DFT results

Formula; Symmetry; Functional; Remark; Result
Fm-3m LiBr(100) on Fd-3m Ge(100); -; r2SCAN+rVV10 with HSE06 band edges; -; "valence band offset of the film with respect to the substrate -3.00 eV; conduction band offset of the film with respect to the substrate 2.46 eV"
RuO2 (100) (P42/mnm)/RbAgO (101) (I4/mmm) junction; -; r2SCAN+rVV10; this method failed a lab check: work of separation; W_sep 0.404 J/m^2
Ti3AlN (110) (Pm-3m) on RbErS2 (10-14) (R-3m); -; r2SCAN+rVV10 with HSE06 band edges; "this method failed a lab check: a barrier's change between two metals on one substrate; 4f levels left out"; "Schottky barrier to the conduction band 0.674 eV; Schottky barrier to the valence band 2.49 eV"
Al3Be on amorphous ZrO2; -; DFT-r2SCAN; "a learned potential made the glass; this method failed a lab check: effective work function on HfO₂"; eWF 3.69 eV
Pt (111) (Fm-3m) on SrSb2O6 (10-11) (P-31m); -; r2SCAN+rVV10 with HSE06 band edges; this method failed a lab check: a barrier's change between two metals on one substrate; "Schottky barrier to the conduction band 1.71 eV; Schottky barrier to the valence band 3.15 eV"
P2/c MgWO4(110) on I41/amd CaCrO4(101); -; r2SCAN+rVV10 with HSE06 band edges; -; "valence band offset of the film with respect to the substrate 0.929 eV; conduction band offset of the film with respect to the substrate 2.18 eV"
CeO2 (110) (Fm-3m)/La3TaO7 (001) (Cmcm) junction, coincidence cell 2; -; r2SCAN+rVV10; -; "W_sep 2.47 J/m^2; shortest distance across the interface 2.08 Å; interface dipole potential -1.02 eV"
Cu (110) contact to α-In2Se3 monolayer (octahedral In down); -; r2SCAN+rVV10; -; "rigid work of separation 1.39 J/m^2; equilibrium interlayer distance d_eq 2.18 Å; contact work function 4.47 eV; sheet-induced vacuum level shift -0.551 eV"
In2Sc4O9; P-3c1, no. 165; DFT-r2SCAN; -; formation energy from the elements -3.14 eV per atom
Ti3Ge (100) (I-4)/Ta (100) (Im-3m) junction; -; r2SCAN+rVV10; -; "W_sep 4.16 J/m^2; shortest distance across the interface 2.65 Å; CPD -0.459 eV"
CoSi2 (110) (Fm-3m)/SiGe (110) (F-43m) junction, coincidence cell 2; -; r2SCAN+rVV10; this method failed a lab check: work of separation; W_sep 2.52 J/m^2
CaO (110) (rock salt type) with a Ba (110) overlayer; -; r2SCAN+rVV10; -; interlayer distance at the interface 2.28 Å